Computed values

Calculations on a Mo atom occupying an Al lattice site in 2H-aluminum nitride (charge +1, spin 1, about C3v symmetry, nucleus: N with 4 Al at 1.87 to 1.90 Å, 4.27 Å from the atom with the most spin, mean of 6 alike) with r2SCAN on HSE06 geometries (remark: in a test radical the isotropic part was over 25% off the all-electron value) yield an a_iso(¹⁴N) of 0.43 MHz and a dipolar hyperfine coupling T of ¹⁴N (A∥ = A_iso + 2T) of 0.10 MHz.

With DD-PBE0 on HSE06 geometries, we obtain for a W atom occupying a Ga lattice site in wurtzite gallium nitride (charge +1, spin 1, about C3v symmetry, nucleus: N with 4 Ga at 1.93 to 1.96 Å, 4.48 Å from the atom with the most spin, mean of 6 alike) an a_iso(¹⁴N) of 0.68 MHz, a dipolar hyperfine coupling T of ¹⁴N (A∥ = A_iso + 2T) of 0.11 MHz, a quadrupolar coupling constant CQ for nitrogen-14 of 0.08 MHz and a Voronoi atomic spin population ρ of 0.003 electrons.